Simulation summary

Within r²SCAN on HSE06 geometries, a nearest-neighbor La_Zr–H_i pair in m-zirconium(IV) oxide (charge +1, spin 1/2, about C1 symmetry, nucleus: Zr with 7 O at 2.03 to 2.45 Å, 2.06 Å from the atom with the most spin) (remark: a lower, rearranged state exists) is found to have a ⁹¹Zr nuclear quadrupole coupling constant (NQCC) of 29.5 MHz and a Voronoi atomic spin population ρ of -0.014 electrons.